Computed values

Sc3Be2Si2As (R-3m); PBEsol; resistivity at 300 K of a square wire 8 nm wide: 28.8 μΩ cm
Nb3Bi2 (I4/mmm); PBEsol; resistivity at 300 K of a square wire 8 nm wide: 33.1 μΩ cm
Zr3CdC (Pm-3m); PBEsol; resistivity at 300 K of a square wire 8 nm wide: 46.7 μΩ cm
LiPt2In4 (P4/mmm); PBEsol; resistivity at 300 K of a square wire 8 nm wide: 18.8 μΩ cm
RhIrAl2 (Fm-3m); PBEsol; resistivity at 300 K of a square wire 8 nm wide: 37.0 μΩ cm
Hf2BBi (R-3m); PBEsol; resistivity at 300 K of a square wire 8 nm wide: 35.1 μΩ cm
Ti3SnB4 (P-6m2); PBEsol; resistivity at 300 K of a square wire 8 nm wide: 27.6 μΩ cm
LiIrAl2 (Fm-3m); PBEsol; resistivity at 300 K of a square wire 8 nm wide: 21.4 μΩ cm
NaY2Po3 (P-3m1); PBEsol; resistivity at 300 K of a square wire 8 nm wide: 74.5 μΩ cm
LaRh2Si2 (I4/mmm); PBEsol; resistivity at 300 K of a square wire 8 nm wide: 26.0 μΩ cm
Li2Pt2H3 (Pmmm); PBEsol; resistivity at 300 K of a square wire 8 nm wide: 6.2 μΩ cm
Ca3Rh4Ge4 (I-43m); PBEsol; resistivity at 300 K of a square wire 8 nm wide: 91.9 μΩ cm